Q: What does DFT-LDA give for NbNi2Si2 (I4/mmm)?
A: The density of states N(E) averaged over approximately E$_F$ ± 0.2 eV is 0.556 states/eV per atom.

Task: estimate the DFT-LDA result for niobium disulphide (R$\bar{3}$m) (-1.5% isotropic strain within the (0001) plane).
Answer: density of states N(E) averaged over approximately E$_F$ ± 0.2 eV 0.501 states/eV per atom, average electron speed at the Fermi level 5.101 10⁵ m/s, total energy per atom referenced to zero strain 5.482 meV per atom and mean in-plane stress σ$_∥$ (positive = tensile) -3.088 GPa

Task: estimate the r2SCAN meta-GGA result for TaPdSi (P$\bar{6}$2m) (at the lattice parameters of ZrPdSi).
Answer: density of states N(E) averaged over approximately E$_F$ ± 0.2 eV 0.820 states/eV per atom

Task: estimate the r2SCAN+D3(BJ)-ATM result for CaCd$_2$GeSi (I4mm).
Answer: density of states N(E) averaged over approximately E$_F$ ± 0.2 eV 0.378 states/eV per atom

Task: estimate the HSE06 hybrid DFT result for BaTi2Ir2 (I4/mmm).
Answer: density of states N(E) averaged over approximately E$_F$ ± 0.2 eV 0.630 states/eV per atom

Q: What does DFT (PBEsol) give for BaPd$_2$Al (Pmmn) (remark: doubtful)?
A: The density of states N(E) averaged over approximately E$_F$ ± 0.2 eV is 0.418 states/eV per atom.

Q: What does DFT (PBEsol) give for Mn$_2$IrGe (P4/mmm)?
A: The density of states N(E) averaged over approximately E$_F$ ± 0.2 eV is 0.583 states/eV per atom, the average electron speed at the Fermi level is 3.037 10⁵ m/s, the spin polarization near the Fermi level is -41.31 %, the Hill-averaged shear modulus G$_H$ is 102.4 GPa, the Young's modulus (Voigt–Reuss–Hill average) is 266.9 GPa and the c$_{11}$ is 319.4 GPa.

Q: What does r2SCAN meta-GGA give for SrNiMn$_2$ (R3m) (remark: not the ground state)?
A: The density of states N(E) averaged over approximately E$_F$ ± 0.2 eV is 0.473 states/eV per atom, the average electron speed at the Fermi level is 4.351 10⁵ m/s, the spin polarization near the Fermi level is -11.81 % and the maximum atom-resolved spin moment is 4.032 μB.

Task: estimate the HSE06 hybrid DFT result for HfV$_2$C$_2$N (P3m1) (at the lattice parameters of HfTi$_2$C$_2$N).
Answer: density of states N(E) averaged over approximately E$_F$ ± 0.2 eV 0.260 states/eV per atom

Task: estimate the DFT-LDA result for MgAgPdAu (Pmmm).
Answer: density of states N(E) averaged over approximately E$_F$ ± 0.2 eV 0.194 states/eV per atom and average electron speed at the Fermi level 8.887 10⁵ m/s

Q: What does r2SCAN meta-GGA give for Sc3Se2S (Immm) (+2% uniaxial strain along [001], other dimensions held)?
A: The density of states N(E) averaged over approximately E$_F$ ± 0.2 eV is 0.518 states/eV per atom, the total energy per atom referenced to zero strain is 3.337 meV per atom and the uniaxial stress σ (positive in tension) is 2.701 GPa.

Task: estimate the r2SCAN meta-GGA result for TiMoSi2C4 (P3m1).
Answer: density of states N(E) averaged over approximately E$_F$ ± 0.2 eV 0.224 states/eV per atom

Q: What does HSEsol give for SnPt3Ge2 (P6/mmm) (remark: doubtful)?
A: The density of states N(E) averaged over approximately E$_F$ ± 0.2 eV is 0.300 states/eV per atom.

Q: What does DFT (PBEsol) give for BaPtAu$_4$ (Cmmm)?
A: The density of states N(E) averaged over approximately E$_F$ ± 0.2 eV is 0.286 states/eV per atom.

Q: What does HISS give for Rh$_2$Ge (P$\bar{6}$2m)?
A: The density of states N(E) averaged over approximately E$_F$ ± 0.2 eV is 0.517 states/eV per atom.

Task: estimate the HSEsol+SOC result for Ti$_3$TaC$_2$As$_2$ (P3m1).
Answer: density of states N(E) averaged over approximately E$_F$ ± 0.2 eV 0.364 states/eV per atom